DFT results

At the HSE06 level, RbIn4 in I4/mmm shows a D(E) averaged from about 0.2 eV below to about 0.2 eV above E_F of 0.308 states/eV per atom.
According to rVV10, ZrSn2Se4Te2 in P3m1 has a D(E) averaged from about 0.2 eV below to about 0.2 eV above E_F of 0.238 states/eV per atom, a shear modulus (VRH average) of 13.23 GPa, a Young's modulus E in the Hill approximation of 34.93 GPa, an elastic modulus C11 of 76.98 GPa, an elastic modulus C12 of 27.15 GPa and an elastic modulus C13 of 18.25 GPa.
At the BEEF-vdW level, CuInSn in #129 shows a D(E) averaged from about 0.2 eV below to about 0.2 eV above E_F of 0.402 states/eV per atom.
According to HSE06, Na2AgAuTe2 in P-6m2 has a D(E) averaged from about 0.2 eV below to about 0.2 eV above E_F of 0.019 states/eV per atom.
According to WC, BaSrZn2SiAl in P3m1 (remark: doubtful: the average over energy may be far from the value at the Fermi level itself, and can even change the other way) has a D(E) averaged from about 0.2 eV below to about 0.2 eV above E_F of 0.586 states/eV per atom.
At the HSE06 level, Au₂AgAl in #123 (on the lattice of Au2AgZn) shows a D(E) averaged from about 0.2 eV below to about 0.2 eV above E_F of 0.218 states/eV per atom and a mean carrier speed at the Fermi energy of 12.33 10⁵ m/s.
According to PBEsol, MoPt2-type VPt₂ (-2.25% biaxial strain in the (010) plane, other dimensions held) has a D(E) averaged from about 0.2 eV below to about 0.2 eV above E_F of 0.623 states/eV per atom, a mean carrier speed at the Fermi energy of 5.111 10⁵ m/s, an energy relative to the unstrained structure of 29.23 meV per atom and a mean in-plane stress σ_∥ (positive = tensile) of -15.60 GPa.
At the LDA (VWN) level, Zr₃S₄Te₂ in #156 shows a D(E) averaged from about 0.2 eV below to about 0.2 eV above E_F of 0.272 states/eV per atom.
At the rVV10 level, VTe2 in P-3m1 shows a D(E) averaged from about 0.2 eV below to about 0.2 eV above E_F of 0.879 states/eV per atom, a mean carrier speed at the Fermi energy of 1.854 10⁵ m/s, a spin polarization around the Fermi energy of 74.34 % and a maximum spin magnetic moment on a single atom of 1.357 μB.
According to HISS, La7In in Fm-3m (+4.5% uniaxial strain along [110]) has a D(E) averaged from about 0.2 eV below to about 0.2 eV above E_F of 1.148 states/eV per atom, an energy relative to the unstrained structure of 3.854 meV per atom and a uniaxial stress (tension positive) of 0.916 GPa.
At the BEEF-vdW level, Hf₂TaNbGe₂ in #71 (+3% shear strain between [001] and [010]) shows a D(E) averaged from about 0.2 eV below to about 0.2 eV above E_F of 0.467 states/eV per atom, an energy relative to the unstrained structure of 3.921 meV per atom and a shear stress of 2.243 GPa.
According to revTPSS, TiRhCuGa in #216 has a D(E) averaged from about 0.2 eV below to about 0.2 eV above E_F of 0.800 states/eV per atom and a mean carrier speed at the Fermi energy of 2.842 10⁵ m/s.
At the r2SCAN+rVV10 level, WC-type NbN in P-6m2 shows a D(E) averaged from about 0.2 eV below to about 0.2 eV above E_F of 0.090 states/eV per atom.
At the optB88-vdW level, NiPd₂Zn in #225 shows a D(E) averaged from about 0.2 eV below to about 0.2 eV above E_F of 1.083 states/eV per atom, a mean carrier speed at the Fermi energy of 1.820 10⁵ m/s, a spin polarization around the Fermi energy of -64.64 % and a maximum spin magnetic moment on a single atom of 0.482 μB.
At the LDA level, ZnHfPtPd in #216 (on the lattice of MgHfPtPd) shows a D(E) averaged from about 0.2 eV below to about 0.2 eV above E_F of 0.530 states/eV per atom and a mean carrier speed at the Fermi energy of 5.778 10⁵ m/s.
According to PBEsol, Al₃Si in #221 (remark: doubtful) has a D(E) averaged from about 0.2 eV below to about 0.2 eV above E_F of 0.438 states/eV per atom and a mean carrier speed at the Fermi energy of 9.994 10⁵ m/s.
At the rev-vdW-DF2 level, YNiB₂ in #38 (at 2 GPa) shows a D(E) averaged from about 0.2 eV below to about 0.2 eV above E_F of 0.664 states/eV per atom and a mean carrier speed at the Fermi energy of 2.617 10⁵ m/s.
At the r2SCAN+SOC level, NbZn₂Al₃ in #123 shows a D(E) averaged from about 0.2 eV below to about 0.2 eV above E_F of 0.322 states/eV per atom.
According to PBEsol, V8Ir in I4/mmm has a D(E) averaged from about 0.2 eV below to about 0.2 eV above E_F of 1.079 states/eV per atom, a shear modulus (VRH average) of 64.12 GPa, a Young's modulus E in the Hill approximation of 175.6 GPa, an elastic modulus C11 of 344.5 GPa, an elastic modulus C12 of 152.8 GPa and an elastic modulus C13 of 172.6 GPa.
According to r2SCAN+SOC, TaRu₂Ge in #225 has a D(E) averaged from about 0.2 eV below to about 0.2 eV above E_F of 1.301 states/eV per atom and a mean carrier speed at the Fermi energy of 1.811 10⁵ m/s.
According to PBEsol, FeCuS in #129 (remark: doubtful) has a D(E) averaged from about 0.2 eV below to about 0.2 eV above E_F of 0.415 states/eV per atom and a VRH Poisson's ratio of 0.304.
According to WC, AgCuAl₂ in #25 (on the lattice of AgCuZn2) has a D(E) averaged from about 0.2 eV below to about 0.2 eV above E_F of 0.217 states/eV per atom and a mean carrier speed at the Fermi energy of 7.530 10⁵ m/s.
At the optPBE-vdW level, MgCu₄Zn₂Ga in #123 shows a D(E) averaged from about 0.2 eV below to about 0.2 eV above E_F of 0.229 states/eV per atom.
According to LDA, ZrNbVW in #216 has a D(E) averaged from about 0.2 eV below to about 0.2 eV above E_F of 1.453 states/eV per atom and a mean carrier speed at the Fermi energy of 4.362 10⁵ m/s.